DFT results

Compound; Symmetry; Method; Result
ordered AuBSe0.5S1.5; C2; r²SCAN; "refractive indices for light polarised (at θ = 36° from z and φ = 0° from x) 2.887; refractive indices for light polarised (along b) 3.079; refractive indices for light polarised (at θ = 54° from z and φ = 180° from x) 3.241"
HgAsP; P3m1; r²SCAN; "refractive indices for light polarised (across c) 3.893; refractive indices for light polarised (along c) 3.261"
ordered Sr0.5Ca0.5SiP2; I-4; r²SCAN; "refractive indices for light polarised (across c) 2.989; refractive indices for light polarised (along c) 2.808"
ordered Mg0.5Hg0.5Te; I-42d; r2SCAN and r2SCAN+rVV10; "refractive indices for light polarised (across c) 2.754; refractive indices for light polarised (along c) 2.776"
WMoSe4; P-6m2; r2SCAN and r2SCAN+rVV10; "refractive indices for light polarised (across c) 3.897; refractive indices for light polarised (along c) 2.560"
Y(HCO2)3; R3m; r²SCAN; "refractive indices for light polarised (across c) 1.724; refractive indices for light polarised (along c) 1.712"
ordered Mg0.5Cd0.5SnP2; I-4; r²SCAN; "refractive indices for light polarised (across c) 3.012; refractive indices for light polarised (along c) 3.067"
Cu2Ga2Te3S; C2; r²SCAN; "refractive indices for light polarised (at θ = 20° from z and φ = 0° from x) 3.244; refractive indices for light polarised (along b) 3.251; refractive indices for light polarised (at θ = 70° from z and φ = 180° from x) 3.308"